Calculated properties

Calculations on TiRuRhZn in F-43m, #216 with r2SCAN meta-GGA yield an imaginary part of the interband dielectric function at 0.5 eV of 89, an imaginary part of the interband dielectric function at 0.75 eV of 37, an imaginary part of the interband dielectric function at 1 eV of 10, an imaginary part of the interband dielectric function at 1.25 eV of 14, an imaginary part of the interband dielectric function at 1.5 eV of 24 and an imaginary part of the interband dielectric function at 2 eV of 20. With r2SCAN meta-GGA, we obtain for CaCu5-type LaCu5 in P6/mmm an imaginary part of the interband dielectric function at 3 eV of 11 and an imaginary part of the interband dielectric function at 5 eV of 7.6. With r2SCAN meta-GGA, we obtain for Mg3Pd2PtGa3 in P-62m an imaginary part of the interband dielectric function at 0.5 eV of 183, an imaginary part of the interband dielectric function at 0.75 eV of 85, an imaginary part of the interband dielectric function at 1 eV of 53, an imaginary part of the interband dielectric function at 1.25 eV of 44, an imaginary part of the interband dielectric function at 1.5 eV of 33 and an imaginary part of the interband dielectric function at 2 eV of 17. Calculations on CaAuZnAl2 in I4mm, #107 with r2SCAN meta-GGA yield an imaginary part of the interband dielectric function at 3 eV of 11 and an imaginary part of the interband dielectric function at 5 eV of 4.9. Calculations on Ba4PtAg3 in Pmm2 with r2SCAN meta-GGA yield an imaginary part of the interband dielectric function at 0.5 eV of 23, an imaginary part of the interband dielectric function at 0.75 eV of 16, an imaginary part of the interband dielectric function at 1 eV of 16, an imaginary part of the interband dielectric function at 1.25 eV of 15, an imaginary part of the interband dielectric function at 1.5 eV of 14 and an imaginary part of the interband dielectric function at 2 eV of 9.6. With r2SCAN meta-GGA, we obtain for La3Pd8Cu in R3m, #160 an imaginary part of the interband dielectric function at 0.5 eV of 59, an imaginary part of the interband dielectric function at 0.75 eV of 41, an imaginary part of the interband dielectric function at 1 eV of 36, an imaginary part of the interband dielectric function at 1.25 eV of 28, an imaginary part of the interband dielectric function at 1.5 eV of 29 and an imaginary part of the interband dielectric function at 2 eV of 20. Calculations on Ba3Au4Zn7 in C2/m, #12 with r2SCAN meta-GGA yield an imaginary part of the interband dielectric function at 3 eV of 9.2 and an imaginary part of the interband dielectric function at 5 eV of 4.6. With r2SCAN meta-GGA, we obtain for CaTiVIr2 in I-4m2, #119 an imaginary part of the interband dielectric function at 3 eV of 11 and an imaginary part of the interband dielectric function at 5 eV of 16. With r2SCAN meta-GGA, we obtain for ScAl2Ge in P4/mmm, #123 an imaginary part of the interband dielectric function at 3 eV of 14 and an imaginary part of the interband dielectric function at 5 eV of 10. With r2SCAN meta-GGA, we obtain for MgRhSi2 in Cmcm, #63 an imaginary part of the interband dielectric function at 0.5 eV of 24, an imaginary part of the interband dielectric function at 0.75 eV of 20, an imaginary part of the interband dielectric function at 1 eV of 14, an imaginary part of the interband dielectric function at 1.25 eV of 15, an imaginary part of the interband dielectric function at 1.5 eV of 15 and an imaginary part of the interband dielectric function at 2 eV of 16. Calculations on Ba2Pt4ZnGa3 in P-4m2, #115 with r2SCAN meta-GGA yield an imaginary part of the interband dielectric function at 0.5 eV of 51, an imaginary part of the interband dielectric function at 0.75 eV of 47, an imaginary part of the interband dielectric function at 1 eV of 34, an imaginary part of the interband dielectric function at 1.25 eV of 24, an imaginary part of the interband dielectric function at 1.5 eV of 17 and an imaginary part of the interband dielectric function at 2 eV of 15. Calculations on SrRh2Ga2 in I4/mmm, #139 with r2SCAN meta-GGA yield an imaginary part of the interband dielectric function at 0.5 eV of 33, an imaginary part of the interband dielectric function at 0.75 eV of 41, an imaginary part of the interband dielectric function at 1 eV of 54, an imaginary part of the interband dielectric function at 1.25 eV of 34, an imaginary part of the interband dielectric function at 1.5 eV of 24 and an imaginary part of the interband dielectric function at 2 eV of 17. Calculations on TiNb5Sb2 in P-4m2 with r2SCAN meta-GGA yield an imaginary part of the interband dielectric function at 0.5 eV of 78, an imaginary part of the interband dielectric function at 0.75 eV of 52, an imaginary part of the interband dielectric function at 1 eV of 40, an imaginary part of the interband dielectric function at 1.25 eV of 38, an imaginary part of the interband dielectric function at 1.5 eV of 37 and an imaginary part of the interband dielectric function at 2 eV of 27. Calculations on Sc5CSe5 in C2/m, #12 with r2SCAN meta-GGA yield an imaginary part of the interband dielectric function at 0.5 eV of 3.3, an imaginary part of the interband dielectric function at 0.75 eV of 1.3, an imaginary part of the interband dielectric function at 1 eV of 0.60, an imaginary part of the interband dielectric function at 1.25 eV of 1.5, an imaginary part of the interband dielectric function at 1.5 eV of 1.3 and an imaginary part of the interband dielectric function at 2 eV of 3.9. With r2SCAN meta-GGA, we obtain for V4FeGaC2 in P-6m2, #187 an imaginary part of the interband dielectric function at 3 eV of 17 and an imaginary part of the interband dielectric function at 5 eV of 12. With r2SCAN meta-GGA, we obtain for NiAu5Zn4 in P4/mmm, #123 an imaginary part of the interband dielectric function at 0.5 eV of 78, an imaginary part of the interband dielectric function at 0.75 eV of 46, an imaginary part of the interband dielectric function at 1 eV of 30, an imaginary part of the interband dielectric function at 1.25 eV of 24, an imaginary part of the interband dielectric function at 1.5 eV of 19 and an imaginary part of the interband dielectric function at 2 eV of 12.